Ca-Li-Al compound CaLiAl (#189), at the lattice parameters of CaMgAl by LDA (remark: doubtful) => N(E) within ~0.2 eV of E_F 1.012 states/eV per atom
Ni-Hg compound Ni7Hg (#225) by SCAN => N(E) within ~0.2 eV of E_F 1.065 states/eV per atom, spin polarization around the Fermi energy -71.47 %, maximum spin magnetic moment on a single atom 0.834 μ_B
γ-CuTi, +1.5% isotropic strain within the (110) plane by r²SCAN-L => N(E) within ~0.2 eV of E_F 0.626 states/eV per atom, Fermi velocity averaged over the Fermi surface 3.705 10⁵ m/s, strain energy 4.851 meV/atom, half-trace of the in-plane stress tensor (compression negative) 3.670 GPa
Co-Ga compound CoGa2 (#123), -1% isotropic strain within the (110) plane by rev-vdW-DF2 => N(E) within ~0.2 eV of E_F 0.548 states/eV per atom, Fermi velocity averaged over the Fermi surface 5.279 10⁵ m/s, strain energy 2.218 meV/atom, half-trace of the in-plane stress tensor (compression negative) -2.263 GPa
Ni-Ag-Cu-In compound Ni2AgCuIn2 (#156), -2% isotropic strain within the (11-20) plane by HSEsol => N(E) within ~0.2 eV of E_F 0.320 states/eV per atom, half-trace of the in-plane stress tensor (compression negative) -4.425 GPa
Ga2Al (P4/mmm) by AM05 (remark: doubtful) => N(E) within ~0.2 eV of E_F 0.411 states/eV per atom
Cu-Au-In compound CuAu2In4 (#166) by PBEsol => N(E) within ~0.2 eV of E_F 0.380 states/eV per atom
Sc-Co-In compound Sc3CoIn2 (#123), +2.4% isotropic strain within the (110) plane by WC => N(E) within ~0.2 eV of E_F 0.561 states/eV per atom, maximum spin magnetic moment on a single atom 0.846 μ_B
CoPtSi4 (cobalt platinum silicide) (#123), under 3 GPa by PBEsol => N(E) within ~0.2 eV of E_F 0.205 states/eV per atom, directionally averaged bare plasma frequency 5.073 eV, ω_p (basal plane) 5.289 eV, unscreened plasma frequency along c 4.611 eV, ρ_0λ averaged over transport directions 16.28 10⁻¹⁶ Ω m², in-plane ρ_0 × λ (⊥ c) 15.38 10⁻¹⁶ Ω m²
Li-Ba-Ga-Bi compound LiBaGaBi2 (#119) by r2SCAN => N(E) within ~0.2 eV of E_F 0.083 states/eV per atom
BaGe2PdSi (#107), +1% isotropic strain within the (100) plane by LDA => N(E) within ~0.2 eV of E_F 0.368 states/eV per atom, strain energy 1.765 meV/atom, half-trace of the in-plane stress tensor (compression negative) 1.418 GPa
La-Ag-Mg compound La2AgMg (#38), at the lattice parameters of Sr2AgMg by HSE06 => N(E) within ~0.2 eV of E_F 1.331 states/eV per atom, Fermi velocity averaged over the Fermi surface 2.122 10⁵ m/s